Calculated properties

r2SCAN with the gap of HSE06, with independent particles gives GeSeS (space group I212121) an imaginary part of the film's refractive index at 193 nm of 1.99 and a film refractive index at 193 nm of 2.17. r2SCAN with the gap of HSE06, with independent particles predicts that Cs2SnH6 (space group Fm-3m) has an imaginary part of the film's refractive index at 193 nm of 1.00 and a film refractive index at 193 nm of 1.97. r2SCAN+rVV10, with independent particles predicts that Al5Se8 (space group R-3m) has an imaginary part of the film's refractive index at 193 nm of 2.25, a film refractive index at 193 nm of 2.69 and a layer thickness d (OD = 3, λ = 193 nm) of 45 nm. r2SCAN with the gap of HSE06, with independent particles gives Ba2Sr3Ge2N6 (space group C2/c) an imaginary part of the film's refractive index at 193 nm of 1.17 and a film refractive index at 193 nm of 2.25. r2SCAN+U with the gap of HSE06, with independent particles predicts that BiCu2O4 (space group I4_1/a) has an imaginary part of the film's refractive index at 193 nm of 1.15 and a film refractive index at 193 nm of 2.27. r2SCAN, with independent particles predicts that Hf3CN (space group Fddd) has an imaginary part of the film's refractive index at 193 nm of 1.49 and a film refractive index at 193 nm of 2.21. r2SCAN with the gap of HSE06, with independent particles gives BiAlCl6 (space group R3) an imaginary part of the film's refractive index at 193 nm of 1.22 and a film refractive index at 193 nm of 1.94. r2SCAN with the gap of HSE06, with independent particles gives SrNb2N4 (space group P2_1/c) an imaginary part of the film's refractive index at 193 nm of 1.35 and a film refractive index at 193 nm of 2.17. r2SCAN with the gap of HSE06, with independent particles gives HfGeBr4Cl2 (space group Cm) an imaginary part of the film's refractive index at 193 nm of 1.23 and a film refractive index at 193 nm of 1.83. r2SCAN+rVV10 with the gap of HSE06, with independent particles predicts that Pb10Hf3Sn7O30 (space group R3) has an imaginary part of the film's refractive index at 193 nm of 1.34 and a film refractive index at 193 nm of 2.87. r2SCAN, with independent particles gives Hf2IrAl3 (space group P2_1/m) an imaginary part of the film's refractive index at 193 nm of 2.44, a film refractive index at 193 nm of 1.62 and a layer thickness d (OD = 3, λ = 193 nm) of 44 nm. r2SCAN with the gap of HSE06, with independent particles predicts that Tl2AgICl2 (space group Cmmm) has an imaginary part of the film's refractive index at 193 nm of 1.51 and a film refractive index at 193 nm of 1.79. r2SCAN+rVV10 with the gap of HSE06, with independent particles predicts that In5SnSb3Te (space group P1) has an imaginary part of the film's refractive index at 193 nm of 2.14 and a film refractive index at 193 nm of 0.87. r2SCAN+rVV10, with independent particles predicts that HgWS2 (space group P-3m1) has an imaginary part of the film's refractive index at 193 nm of 2.04, a film refractive index at 193 nm of 2.11 and a layer thickness d (OD = 3, λ = 193 nm) of 51 nm. r2SCAN+U with the gap of HSE06, with independent particles gives NiV2O6 (space group C2/m) an imaginary part of the film's refractive index at 193 nm of 1.18 and a film refractive index at 193 nm of 2.21. r2SCAN+U with the gap of HSE06, with independent particles predicts that Ni2Nb3SbO12 (space group Cmm2) has an imaginary part of the film's refractive index at 193 nm of 1.31 and a film refractive index at 193 nm of 2.10. r2SCAN+U with the gap of HSE06, with independent particles gives MnWO4 (space group P2/c) an imaginary part of the film's refractive index at 193 nm of 1.17 and a film refractive index at 193 nm of 2.28. r2SCAN with the gap of HSE06, with independent particles predicts that Sr2La3Nb3O14 (space group C2) has an imaginary part of the film's refractive index at 193 nm of 1.13 and a film refractive index at 193 nm of 2.17. r2SCAN with the gap of HSE06, with independent particles predicts that Ba3Sr2Ge2N6 (space group C2/m) has an imaginary part of the film's refractive index at 193 nm of 1.16 and a film refractive index at 193 nm of 2.19. r2SCAN+D4 with the gap of HSE06, with independent particles gives Cd2Te3Br4 (space group P-3m1) an imaginary part of the film's refractive index at 193 nm of 0.99 and a film refractive index at 193 nm of 1.70. r2SCAN with the gap of HSE06, with independent particles predicts that BiRhO3 (space group Pnma) has an imaginary part of the film's refractive index at 193 nm of 1.72 and a film refractive index at 193 nm of 2.51. r2SCAN, with independent particles gives TiWIr2Pt2Zn2 (space group P-4m2) an imaginary part of the film's refractive index at 193 nm of 2.13, a film refractive index at 193 nm of 1.47 and a layer thickness d (OD = 3, λ = 193 nm) of 51 nm. r2SCAN with the gap of HSE06, with independent particles predicts that CoFe2Te3 (space group Imm2) has an imaginary part of the film's refractive index at 193 nm of 1.19 and a film refractive index at 193 nm of 2.38. r2SCAN with the gap of HSE06, with independent particles predicts that GaTiTaO6 (space group P4_2nm) has an imaginary part of the film's refractive index at 193 nm of 0.93 and a film refractive index at 193 nm of 2.34. r2SCAN, with independent particles gives La3MgS4 (space group R-3m) an imaginary part of the film's refractive index at 193 nm of 1.81 and a film refractive index at 193 nm of 2.41. r2SCAN, with independent particles gives Ba2Zn (space group I4/mmm) an imaginary part of the film's refractive index at 193 nm of 1.10 and a film refractive index at 193 nm of 0.56. r2SCAN+U with the gap of HSE06, with independent particles predicts that CuTiO3 (space group P-1) has an imaginary part of the film's refractive index at 193 nm of 1.25 and a film refractive index at 193 nm of 2.19. r2SCAN, with independent particles predicts that Nb2CSb (space group R3m) has an imaginary part of the film's refractive index at 193 nm of 2.68 and a film refractive index at 193 nm of 2.02. r2SCAN+rVV10 with the gap of HSE06, with independent particles gives LiGe3N4 (space group Pca2_1) an imaginary part of the film's refractive index at 193 nm of 0.86 and a film refractive index at 193 nm of 2.71. r2SCAN with the gap of HSE06, with independent particles gives BaLa2S2F4 (space group I4/mmm) an imaginary part of the film's refractive index at 193 nm of 0.88 and a film refractive index at 193 nm of 2.41. r2SCAN with the gap of HSE06, with independent particles predicts that PrN (space group R3m) has an imaginary part of the film's refractive index at 193 nm of 1.13 and a film refractive index at 193 nm of 2.71. r2SCAN, with independent particles gives LiMgPt6 (space group Fm-3m) an imaginary part of the film's refractive index at 193 nm of 1.69 and a film refractive index at 193 nm of 1.39.